Computed values

Crystal & Symmetry & System & Theory & Result \\
\hline
orthorhombic ZrSnO$_{4}$ & Cmmm, no. 65 & temperature: 300, grain: 20 & r2SCAN & c-axis phonon thermal conductivity κ$_{ph}$ at T = 300 K (Boltzmann transport equation, r²SCAN meta-GGA) 30.27 W/mK \\
monoclinic Cs$_{5}$BiMo$_{4}$O$_{16}$ & C2/c, no. 15 & - & a symmetry test for polarity (on r²SCAN's structure) & ideal switching field 0 MV/cm \\
YIn2 & I41/amd & - & r2SCAN & proportion of the positive part of the thermal expansion coefficient α at 300 K cancelled by phonons with Grüneisen parameter γ < 0, from the r2SCAN functional 0.00 %; α$_{V}$/3 at 300 K (r2SCAN, full QHA) 18.0 ×10⁻⁶ K⁻¹; mean linear CTE (300–1000 K) mismatch with 8 × 10⁻⁶/K (r2SCAN) 8.8 ×10⁻⁶ K⁻¹ \\
triclinic CaCrP$_{2}$O$_{7}$ & P-1, no. 2 & - & r²SCAN+U & maximum local magnetic moment 3.11 μB; μ$_{0M}$ 0.00 T; ferromagnetic stabilization energy relative to the lowest competing magnetic order -9 meV per magnetic atom \\
orthorhombic W$_{2}$FeB$_{6}$ & Cmcm, no. 63 & - & a learned potential, on a structure that the potential relaxed and DFT didn't & V$_{MLIP}$ (MLIP-relaxed geometry, not DFT-relaxed) 8.94 Å³ per atom; formation energy from a machine-learning potential on its own relaxed structure without DFT relaxation -0.195 eV per atom; ML-potential decomposition energy (negative if stable, structure relaxed by the potential and not by DFT) 85 meV/atom \\
Al2Ti2GeO9 & C2/c & - & DD-RSH-CAM with spin-orbit coupling & calculated difference between the lowest direct and fundamental band gaps (E$_{dir}$ − E$_{g}$) in DD-RSH-CAM 0.18 eV \\
(111)-oriented tetragonal Nb$_{4}$WSi$_{3}$ surface & I4/mcm, no. 140 & - & r2SCAN & γ$_{surf}$ 2.51 J m⁻² \\
rhombohedral RbTe$_{2}$O$_{6}$ & R-3m, no. 166 & - & r2SCAN & ΔH$_{f}$ -1.30 eV per atom \\
cubic Sc$_{2}$NS & Fd-3m, no. 227 & - & a learned potential, on a structure that the potential relaxed and DFT didn't & V$_{MLIP}$ (MLIP-relaxed geometry, not DFT-relaxed) 14.12 Å³ per atom; formation energy from a machine-learning potential on its own relaxed structure without DFT relaxation -2.054 eV per atom; ML-potential decomposition energy (negative if stable, structure relaxed by the potential and not by DFT) 53 meV/atom \\
orthorhombic Mn$_{3}$NbO$_{8}$ & Immm, no. 71 & - & HSE06 & maximum local magnetic moment 3.26 μB; μ$_{0M}$ 0.00 T; ferromagnetic stabilization energy relative to the lowest competing magnetic order -9 meV per magnetic atom \\
rhombohedral Cs$_{2}$Au$_{3}$Zn$_{3}$ & R-3m, no. 166 & spin-orbit: if heavy & the Boltzmann equation for a metal (on r²SCAN's electron-phonon coupling, with PBEsol's spin-orbit correction) & phonon-limited electrical resistivity at 300 K (r2SCAN, including any spin-orbit correction) 36.17 uOhm cm; electron-phonon resistivity at 300 K along the direction of highest conductivity 24.78 uOhm cm; maximum-to-minimum directional resistivity ratio 17.97; r2SCAN electron mean free path at 300 K, including any spin-orbit correction 7.9 nm; electron Drude lifetime τ$_{D}$ at T = 300 K from r2SCAN, with spin–orbit correction if any 8.6 fs; electrical resistivity of a square nanowire 8 nm wide at 300 K (r2SCAN, with any SOC correction) 40.0 uOhm cm \\
trigonal Ge$_{2}$Nb$_{2}$N$_{5}$ & P-3m1, no. 164 & - & r2SCAN & density ρ 6.38 g/cm3; cohesive energy E$_{c}$ 5.57 eV per atom; density of states at the Fermi level 0.134 per eV per atom \\